Q: What does r2SCAN+rVV10 give for AlN in the flat-layer P6_3/mmc-type hexagonal structure (planarity imposed), with Ca on 8.33% and Hf on 8.33% of cation sites (clamped to the wurtzite phase's (0001) plane at +2% biaxial strain, one quasi-random Al40Ca4Hf4N48 cell) (remark: not checked against measurements)?
A: The energy above the wurtzite film is 236.1 meV per formula unit.

Q: What does r2SCAN+rVV10 give for layered hexagonal AlN with Hf donors on 6.25% of the cation sublattice and compensating metal-site vacancies on 2.08% of it, flat layers imposed (clamped to the wurtzite phase's (0001) plane at -1% biaxial strain, one quasi-random Al44Hf3N48 cell) (remark: not checked against measurements)?
A: The energy above the wurtzite film is 424.0 meV per formula unit.

Q: What does HSE06 on r2SCAN+rVV10 geometries give for layered hexagonal (held flat) GaN with Zn on 16.7% of the cation sites and Si on 16.7% of the cation sites (clamped to the wurtzite phase's (0001) plane at 0% biaxial strain, one quasi-random Ga32Zn8Si8N48 cell) (remark: not checked against measurements)?
A: The energy above the wurtzite film is 564.1 meV per formula unit.

Task: estimate the PBEsol result for GaN:In (8.33 cat%), layered hexagonal structure with the layers fixed flat (clamped to the wurtzite phase's (0001) plane at 0% biaxial strain, one quasi-random Ga44In4N48 cell) (remark: not checked against measurements).
Answer: energy above the wurtzite film 542.0 meV per formula unit

Q: What does r2SCAN give for layered hexagonal (held flat) AlN with Zn on 8.33% of the cation sites and Ti on 8.33% of the cation sites (clamped to the wurtzite phase's (0001) plane at 0% biaxial strain, one quasi-random Al40Zn4Ti4N48 cell) (remark: not checked against measurements)?
A: The energy above the wurtzite film is 361.3 meV per formula unit.

Task: estimate the PBEsol result for AlN in the flat-layer P6_3/mmc-type hexagonal structure (planarity imposed), with Mg on 16.7% and Ti on 16.7% of cation sites (clamped to the wurtzite phase's (0001) plane at -2% biaxial strain, one quasi-random Al32Mg8Ti8N48 cell) (remark: not checked against measurements).
Answer: energy above the wurtzite film 372.0 meV per formula unit